Relaxed structures from a DFT study of NbN (Fm-3m); in compression along [100]

They can include metastable forms, forms that only their symmetry keeps from distorting, and reference structures, such as a clean host or a free molecule. Many lattices were held, and may come from another functional.

The crystal (NbN), relaxed in r2SCAN with its compressive strain held at 0.8% and its other strains free:
{"group": "I4/mmm", "cell": {"a": 3.123, "c": 4.376}, "sites": [["N", "2b", 0, 0, 0.5], ["Nb", "2a", 0, 0, 0]]}

The crystal (NbN), relaxed in r2SCAN with its compressive strain held at 2% and its other strains free:
{"group": "I4/mmm", "cell": {"a": 3.13, "c": 4.323}, "sites": [["N", "2b", 0, 0, 0.5], ["Nb", "2a", 0, 0, 0]]}

The crystal (NbN), relaxed in r2SCAN with its compressive strain held at 4% and its other strains free:
{"group": "I4/mmm", "cell": {"a": 3.145, "c": 4.235}, "sites": [["N", "2b", 0, 0, 0.5], ["Nb", "2a", 0, 0, 0]]}

The crystal (NbN), relaxed in r2SCAN with its compressive strain held at 6% and its other strains free:
{"group": "I4/mmm", "cell": {"a": 3.158, "c": 4.147}, "sites": [["N", "2b", 0, 0, 0.5], ["Nb", "2a", 0, 0, 0]]}

The crystal (NbN), relaxed in r2SCAN with its compressive strain held at 8% and its other strains free:
{"group": "I4/mmm", "cell": {"a": 3.175, "c": 4.058}, "sites": [["N", "2b", 0, 0, 0.5], ["Nb", "2a", 0, 0, 0]]}

The crystal (NbN), relaxed in r2SCAN with its compressive strain held at 10% and its other strains free:
{"group": "I4/mmm", "cell": {"a": 3.193, "c": 3.97}, "sites": [["N", "2b", 0, 0, 0.5], ["Nb", "2a", 0, 0, 0]]}

The crystal (NbN), relaxed in r2SCAN with its compressive strain held at 12% and its other strains free:
{"group": "I4/mmm", "cell": {"a": 3.217, "c": 3.882}, "sites": [["N", "2b", 0, 0, 0.5], ["Nb", "2a", 0, 0, 0]]}

The crystal (NbN), relaxed in r2SCAN with its compressive strain held at 14% and its other strains free:
{"group": "I4/mmm", "cell": {"a": 3.245, "c": 3.794}, "sites": [["N", "2b", 0, 0, 0.5], ["Nb", "2a", 0, 0, 0]]}

The crystal (NbN), relaxed in r2SCAN with its compressive strain held at 16% and its other strains free:
{"group": "I4/mmm", "cell": {"a": 3.271, "c": 3.705}, "sites": [["N", "2b", 0, 0, 0.5], ["Nb", "2a", 0, 0, 0]]}

The crystal (NbN), relaxed in r2SCAN with its compressive strain held at 18% and its other strains free:
{"group": "I4/mmm", "cell": {"a": 3.317, "c": 3.617}, "sites": [["N", "2b", 0, 0, 0.5], ["Nb", "2a", 0, 0, 0]]}

The crystal (NbN), relaxed in r2SCAN with its compressive strain held at 20% and its other strains free:
{"group": "I4/mmm", "cell": {"a": 3.372, "c": 3.529}, "sites": [["N", "2b", 0, 0, 0.5], ["Nb", "2a", 0, 0, 0]]}

The crystal (NbN), relaxed in r2SCAN with its compressive strain held at 22% and its other strains free:
{"group": "I4/mmm", "cell": {"a": 3.429, "c": 3.441}, "sites": [["N", "2b", 0, 0, 0.5], ["Nb", "2a", 0, 0, 0]]}

The crystal (NbN), relaxed in r2SCAN with its compressive strain held at 24% and its other strains free:
{"group": "I4/mmm", "cell": {"a": 3.498, "c": 3.352}, "sites": [["N", "2b", 0, 0, 0.5], ["Nb", "2a", 0, 0, 0]]}

The crystal (NbN), relaxed in r2SCAN with its compressive strain held at 26% and its other strains free:
{"group": "I4/mmm", "cell": {"a": 3.632, "c": 3.264}, "sites": [["N", "2b", 0, 0, 0.5], ["Nb", "2a", 0, 0, 0]]}

The crystal (NbN), relaxed in r2SCAN with its compressive strain held at 28% and its other strains free:
{"group": "I4/mmm", "cell": {"a": 3.862, "c": 3.176}, "sites": [["N", "2b", 0, 0, 0.5], ["Nb", "2a", 0, 0, 0]]}

The crystal (NbN), relaxed in r2SCAN with its compressive strain held at 24.88% and its other strains free:
{"group": "I4/mmm", "cell": {"a": 3.575, "c": 3.314}, "sites": [["N", "2b", 0, 0, 0.5], ["Nb", "2a", 0, 0, 0]]}

The crystal (NbN), relaxed in r2SCAN with its compressive strain held at 24% and its other strains free:
{"group": "I4/mmm", "cell": {"a": 3.542, "c": 3.352}, "sites": [["N", "2b", 0, 0, 0.5], ["Nb", "2a", 0, 0, 0]]}

The crystal (NbN), relaxed in r2SCAN with its compressive strain held at 23% and its other strains free:
{"group": "I4/mmm", "cell": {"a": 3.475, "c": 3.397}, "sites": [["N", "2b", 0, 0, 0.5], ["Nb", "2a", 0, 0, 0]]}

The crystal (NbN), relaxed in r2SCAN with its compressive strain held at 27% and its other strains free:
{"group": "I4/mmm", "cell": {"a": 3.812, "c": 3.22}, "sites": [["N", "2b", 0, 0, 0.5], ["Nb", "2a", 0, 0, 0]]}

The crystal (NbN), relaxed in r2SCAN with its compressive strain held at 26.5% and its other strains free:
{"group": "I4/mmm", "cell": {"a": 3.745, "c": 3.242}, "sites": [["N", "2b", 0, 0, 0.5], ["Nb", "2a", 0, 0, 0]]}

The crystal (NbN), relaxed in r2SCAN with its compressive strain held at 26% and its other strains free:
{"group": "I4/mmm", "cell": {"a": 3.679, "c": 3.264}, "sites": [["N", "2b", 0, 0, 0.5], ["Nb", "2a", 0, 0, 0]]}

The crystal (NbN), relaxed in r2SCAN with its compressive strain held at 24.88% and its other strains free:
{"group": "I4/mmm", "cell": {"a": 3.606, "c": 3.314}, "sites": [["N", "2b", 0, 0, 0.5], ["Nb", "2a", 0, 0, 0]]}

The crystal (NbN), relaxed in r2SCAN with its compressive strain held at 23.5% and its other strains free:
{"group": "I4/mmm", "cell": {"a": 3.499, "c": 3.375}, "sites": [["N", "2b", 0, 0, 0.5], ["Nb", "2a", 0, 0, 0]]}

The crystal (NbN), relaxed in PBEsol with its compressive strain held at 0.8% and its other strains free:
{"group": "I4/mmm", "cell": {"a": 3.101, "c": 4.346}, "sites": [["N", "2b", 0, 0, 0.5], ["Nb", "2a", 0, 0, 0]]}

The crystal (NbN), relaxed in PBEsol with its compressive strain held at 2% and its other strains free:
{"group": "I4/mmm", "cell": {"a": 3.108, "c": 4.293}, "sites": [["N", "2b", 0, 0, 0.5], ["Nb", "2a", 0, 0, 0]]}

The crystal (NbN), relaxed in PBEsol with its compressive strain held at 4% and its other strains free:
{"group": "I4/mmm", "cell": {"a": 3.121, "c": 4.205}, "sites": [["N", "2b", 0, 0, 0.5], ["Nb", "2a", 0, 0, 0]]}

The crystal (NbN), relaxed in PBEsol with its compressive strain held at 6% and its other strains free:
{"group": "I4/mmm", "cell": {"a": 3.133, "c": 4.118}, "sites": [["N", "2b", 0, 0, 0.5], ["Nb", "2a", 0, 0, 0]]}

The crystal (NbN), relaxed in PBEsol with its compressive strain held at 8% and its other strains free:
{"group": "I4/mmm", "cell": {"a": 3.149, "c": 4.03}, "sites": [["N", "2b", 0, 0, 0.5], ["Nb", "2a", 0, 0, 0]]}

The crystal (NbN), relaxed in PBEsol with its compressive strain held at 10% and its other strains free:
{"group": "I4/mmm", "cell": {"a": 3.165, "c": 3.943}, "sites": [["N", "2b", 0, 0, 0.5], ["Nb", "2a", 0, 0, 0]]}

The crystal (NbN), relaxed in PBEsol with its compressive strain held at 12% and its other strains free:
{"group": "I4/mmm", "cell": {"a": 3.188, "c": 3.855}, "sites": [["N", "2b", 0, 0, 0.5], ["Nb", "2a", 0, 0, 0]]}

The crystal (NbN), relaxed in PBEsol with its compressive strain held at 14% and its other strains free:
{"group": "I4/mmm", "cell": {"a": 3.221, "c": 3.767}, "sites": [["N", "2b", 0, 0, 0.5], ["Nb", "2a", 0, 0, 0]]}

The crystal (NbN), relaxed in PBEsol with its compressive strain held at 16% and its other strains free:
{"group": "I4/mmm", "cell": {"a": 3.243, "c": 3.68}, "sites": [["N", "2b", 0, 0, 0.5], ["Nb", "2a", 0, 0, 0]]}

The crystal (NbN), relaxed in PBEsol with its compressive strain held at 18% and its other strains free:
{"group": "I4/mmm", "cell": {"a": 3.278, "c": 3.592}, "sites": [["N", "2b", 0, 0, 0.5], ["Nb", "2a", 0, 0, 0]]}

The crystal (NbN), relaxed in PBEsol with its compressive strain held at 20% and its other strains free:
{"group": "I4/mmm", "cell": {"a": 3.337, "c": 3.504}, "sites": [["N", "2b", 0, 0, 0.5], ["Nb", "2a", 0, 0, 0]]}

The crystal (NbN), relaxed in PBEsol with its compressive strain held at 22% and its other strains free:
{"group": "I4/mmm", "cell": {"a": 3.388, "c": 3.417}, "sites": [["N", "2b", 0, 0, 0.5], ["Nb", "2a", 0, 0, 0]]}

The crystal (NbN), relaxed in PBEsol with its compressive strain held at 24% and its other strains free:
{"group": "I4/mmm", "cell": {"a": 3.461, "c": 3.329}, "sites": [["N", "2b", 0, 0, 0.5], ["Nb", "2a", 0, 0, 0]]}

The crystal (NbN), relaxed in PBEsol with its compressive strain held at 26% and its other strains free:
{"group": "I4/mmm", "cell": {"a": 3.582, "c": 3.242}, "sites": [["N", "2b", 0, 0, 0.5], ["Nb", "2a", 0, 0, 0]]}

The crystal (NbN), relaxed in PBEsol with its compressive strain held at 28% and its other strains free:
{"group": "I4/mmm", "cell": {"a": 3.758, "c": 3.154}, "sites": [["N", "2b", 0, 0, 0.5], ["Nb", "2a", 0, 0, 0]]}

The crystal (NbN), relaxed in PBEsol with its compressive strain held at 30% and its other strains free:
{"group": "I4/mmm", "cell": {"a": 3.98, "c": 3.066}, "sites": [["N", "2b", 0, 0, 0.5], ["Nb", "2a", 0, 0, 0]]}

The crystal (NbN), relaxed in RPBE with its compressive strain held at 0.8% and its other strains free:
{"group": "I4/mmm", "cell": {"a": 3.145, "c": 4.406}, "sites": [["N", "2b", 0, 0, 0.5], ["Nb", "2a", 0, 0, 0]]}

The crystal (NbN), relaxed in RPBE with its compressive strain held at 2% and its other strains free:
{"group": "I4/mmm", "cell": {"a": 3.153, "c": 4.353}, "sites": [["N", "2b", 0, 0, 0.5], ["Nb", "2a", 0, 0, 0]]}

The crystal (NbN), relaxed in RPBE with its compressive strain held at 4% and its other strains free:
{"group": "I4/mmm", "cell": {"a": 3.167, "c": 4.264}, "sites": [["N", "2b", 0, 0, 0.5], ["Nb", "2a", 0, 0, 0]]}

The crystal (NbN), relaxed in RPBE with its compressive strain held at 6% and its other strains free:
{"group": "I4/mmm", "cell": {"a": 3.18, "c": 4.175}, "sites": [["N", "2b", 0, 0, 0.5], ["Nb", "2a", 0, 0, 0]]}

The crystal (NbN), relaxed in RPBE with its compressive strain held at 8% and its other strains free:
{"group": "I4/mmm", "cell": {"a": 3.199, "c": 4.087}, "sites": [["N", "2b", 0, 0, 0.5], ["Nb", "2a", 0, 0, 0]]}

The crystal (NbN), relaxed in RPBE with its compressive strain held at 10% and its other strains free:
{"group": "I4/mmm", "cell": {"a": 3.218, "c": 3.998}, "sites": [["N", "2b", 0, 0, 0.5], ["Nb", "2a", 0, 0, 0]]}

The crystal (NbN), relaxed in RPBE with its compressive strain held at 12% and its other strains free:
{"group": "I4/mmm", "cell": {"a": 3.245, "c": 3.909}, "sites": [["N", "2b", 0, 0, 0.5], ["Nb", "2a", 0, 0, 0]]}

The crystal (NbN), relaxed in RPBE with its compressive strain held at 14% and its other strains free:
{"group": "I4/mmm", "cell": {"a": 3.276, "c": 3.82}, "sites": [["N", "2b", 0, 0, 0.5], ["Nb", "2a", 0, 0, 0]]}

The crystal (NbN), relaxed in RPBE with its compressive strain held at 16% and its other strains free:
{"group": "I4/mmm", "cell": {"a": 3.313, "c": 3.731}, "sites": [["N", "2b", 0, 0, 0.5], ["Nb", "2a", 0, 0, 0]]}

The crystal (NbN), relaxed in RPBE with its compressive strain held at 18% and its other strains free:
{"group": "I4/mmm", "cell": {"a": 3.369, "c": 3.642}, "sites": [["N", "2b", 0, 0, 0.5], ["Nb", "2a", 0, 0, 0]]}

The crystal (NbN), relaxed in RPBE with its compressive strain held at 20% and its other strains free:
{"group": "I4/mmm", "cell": {"a": 3.411, "c": 3.554}, "sites": [["N", "2b", 0, 0, 0.5], ["Nb", "2a", 0, 0, 0]]}

The crystal (NbN), relaxed in RPBE with its compressive strain held at 22% and its other strains free:
{"group": "I4/mmm", "cell": {"a": 3.48, "c": 3.465}, "sites": [["N", "2b", 0, 0, 0.5], ["Nb", "2a", 0, 0, 0]]}

The crystal (NbN), relaxed in RPBE with its compressive strain held at 24% and its other strains free:
{"group": "I4/mmm", "cell": {"a": 3.558, "c": 3.376}, "sites": [["N", "2b", 0, 0, 0.5], ["Nb", "2a", 0, 0, 0]]}

The crystal (NbN), relaxed in RPBE with its compressive strain held at 26% and its other strains free:
{"group": "I4/mmm", "cell": {"a": 3.71, "c": 3.287}, "sites": [["N", "2b", 0, 0, 0.5], ["Nb", "2a", 0, 0, 0]]}

The crystal (NbN), relaxed in RPBE with its compressive strain held at 28% and its other strains free:
{"group": "I4/mmm", "cell": {"a": 3.942, "c": 3.198}, "sites": [["N", "2b", 0, 0, 0.5], ["Nb", "2a", 0, 0, 0]]}

The crystal (NbN), relaxed in RPBE with its compressive strain held at 25% and its other strains free:
{"group": "I4/mmm", "cell": {"a": 3.649, "c": 3.331}, "sites": [["N", "2b", 0, 0, 0.5], ["Nb", "2a", 0, 0, 0]]}

The crystal (NbN), relaxed in RPBE with its compressive strain held at 24% and its other strains free:
{"group": "I4/mmm", "cell": {"a": 3.621, "c": 3.376}, "sites": [["N", "2b", 0, 0, 0.5], ["Nb", "2a", 0, 0, 0]]}

The crystal (NbN), relaxed in RPBE with its compressive strain held at 23% and its other strains free:
{"group": "I4/mmm", "cell": {"a": 3.548, "c": 3.42}, "sites": [["N", "2b", 0, 0, 0.5], ["Nb", "2a", 0, 0, 0]]}

The crystal (NbN), relaxed in RPBE with its compressive strain held at 23.5% and its other strains free:
{"group": "I4/mmm", "cell": {"a": 3.576, "c": 3.398}, "sites": [["N", "2b", 0, 0, 0.5], ["Nb", "2a", 0, 0, 0]]}

The crystal (NbN), relaxed in RPBE with its compressive strain held at 26% and its other strains free:
{"group": "I4/mmm", "cell": {"a": 3.793, "c": 3.287}, "sites": [["N", "2b", 0, 0, 0.5], ["Nb", "2a", 0, 0, 0]]}

The crystal (NbN), relaxed in RPBE with its compressive strain held at 25.5% and its other strains free:
{"group": "I4/mmm", "cell": {"a": 3.686, "c": 3.309}, "sites": [["N", "2b", 0, 0, 0.5], ["Nb", "2a", 0, 0, 0]]}

The crystal (NbN), relaxed in RPBE with its compressive strain held at 25.5% and its other strains free:
{"group": "I4/mmm", "cell": {"a": 3.718, "c": 3.309}, "sites": [["N", "2b", 0, 0, 0.5], ["Nb", "2a", 0, 0, 0]]}

The crystal (NbN), relaxed in RPBE with its compressive strain held at 25% and its other strains free:
{"group": "I4/mmm", "cell": {"a": 3.703, "c": 3.331}, "sites": [["N", "2b", 0, 0, 0.5], ["Nb", "2a", 0, 0, 0]]}
